Simulation summary

## cubic GaP, gold incorporated on the gallium sublattice, charge +1, spin 3/2, about Td symmetry, nucleus: Ga with 4 P at 2.35 to 2.37 Å, 3.85 Å from the atom with the most spin, mean of 12 alike
HSE results
remark: the ground state is unsure; the isotropic part lacks core polarization
⁶⁹Ga A-tensor eigenvalue of least magnitude: -5.23 MHz
gallium-69 hyperfine parameter along the principal axis of second-strongest coupling: -10.6 MHz
largest-magnitude principal value of the ⁶⁹Ga hyperfine tensor: -10.8 MHz